Computed values

Compound  Symmetry  Case  Method  Remark  Result
(100)-oriented SrRhCoAs2 surface  I-4m2  film thickness 7.8 Å  HSE12  doubtful: it includes the strain energy of another functional's geometry  γ_surf 0.90 J m-2
LiSr4TaNb2O12  I4/mmm  -  SCAN  doubtful: it includes the strain energy of another functional's geometry  energy relative to the composition-weighted average of LiSr4Ta3O12 and LiSr4Nb3O12 in their Im-3m forms -0.473 meV per atom
Ta4AlRh11  I4/mmm  -  AM05  -  DOS near EF (about ±0.4 eV) 0.526 states/eV per atom
TaVCu  Cmmm  -  r²SCAN  -  DOS near EF (about ±0.4 eV) 0.822 states/eV per atom; energy relative to the composition-weighted average of V2Cu and Ta2Cu in their Fmmm forms 18.38 meV per atom